Calculated properties

DFT-r2SCAN gives CrRh (space group Amm2) a bulk modulus of 277 GPa. HSE06+D3(BJ) predicts that ordered WTe1.75S0.25 (space group Pm) (under biaxial strain of -1.5% in the (001) plane) has a density of states within about 0.4 eV of the Fermi energy of 0.129 states/eV per atom. DSH gives FeNb2S6 (space group Cm) a computed energy band gap of 1.8 eV. DFT-r2SCAN predicts that HfAl3C2N2 (space group C2/m) has a mean distance between the aluminum site and the 6 closest atoms of 2.160 angstrom. DFT-PBEsol predicts that KFeF6 (space group R-3) (remark: without LO-TO splitting) has a highest-frequency Γ mode without LO–TO splitting of 674 cm⁻¹. DFT-r2SCAN predicts that Sr2FeZnO6 (space group Fm-3m) (under an applied pressure of 3 GPa) has a cell parameter a of 7.701 angstrom, a ρ of 5.708 g/cc, a nearest-neighbor distance averaged over all atoms of 2.034 angstrom, a shortest Zn–neighbor distance in the first coordination shell of 2.010 angstrom, a longest Zn bond length in the first coordination shell of 2.010 angstrom and a volumetric strain of -1.974 %. PET-OMat-S (machine-learned potential) predicts that Ni2CoCuIn8 (space group P422) (remark: without LO-TO splitting) has a highest-frequency Γ mode without LO–TO splitting of 186 cm⁻¹. rSCAN gives ordered Cs2AuSb0.5P0.5 (space group Amm2) a hole effective mass mh* harmonically averaged over directions of 0.998 m₀. DFT-HSE06 predicts that PbSnS2 (space group Amm2) (under biaxial strain of -1% in the (001) plane) has an average electron effective mass of 0.21 m₀. rVV10 predicts that C18H8N4S2 (space group C2/m) has an average electron effective mass of 1.96 m₀. DFT-HSE06 gives Sc5Ni (space group C2/m) (under an applied pressure of 8 GPa) a computed energy band gap of 0.0 eV. DFT-HSE06 gives Sr2HfPtO6 (space group C2/m) (under an applied pressure of 20 GPa) a computed minimum direct energy gap of 3.974 eV and a hole effective mass mh* harmonically averaged over directions of 2.460 m₀. MS2 predicts that GeSe2 (space group P63/mmc) (remark: doubtful: it includes the strain energy of another functional's geometry) has a ΔE relative to P41212 of 307.4 meV atom⁻¹. r²SCAN+SOC gives NaCl-type GaSb a volume of 24 Å³/atom. DFT-PBEsol predicts that Sc2MnCo3 (space group P-3m1) has a magnetic moment of 0.8 μ_B/atom. DFT-r2SCAN gives ordered Sr2Zn0.5Cd0.5Pb2OS6 (space group P-4) a volume of 26 Å³/atom.